| Crystal | System | Functional | Remark | Desorption energy of the gas-phase product [eV] |
|---|---|---|---|---|
| α-cristobalite SiO$_{2}$(101) slab terminated by 4.9 single Si–OH groups per nm² of surface | etch step (*O)2Si(OH)2 + H2O(g) + NH3(g) → (*O)Si(OH)3 + *OH + NH3(g) (H2O breaking the Si-O back bond, with NH3 as the proton's relay; once the site has reacted with 1 H2O), computational cell spanning 1.63 nm² in the surface plane | RPBE//r2SCAN+rVV10 | not checked against measurements; a better way to the gas may need less | 0.39 |